Simulation summary

## In-Ga-Zn oxide (amorphous, 4:2:3 metal atomic ratio), O atom (bonded to 2 Ga and 1 Zn; to 1 In, 2 Ga and 1 Zn without the defect; 2.89 Å from the defect) at interstitial H (charge +1; as a hydroxyl; nearest metals Zn at 2.3 Å, In at 2.4 Å, Ga at 2.5 Å, Zn at 2.7 Å and In at 3.0 Å)
DFT (r2SCAN) results
remark: not checked against measurements; a learned potential made the glass; includes a lasting rearrangement of the glass; without the cell's charged background, about 0.2 eV higher per unit of positive charge; with the core hole its sign may differ
ΔEB(O 1s, initial state) with respect to the pristine-film O average: 0.01 eV
O 1s binding energy shift without final-state effects, relative to the same atom in the absence of the defect: -0.02 eV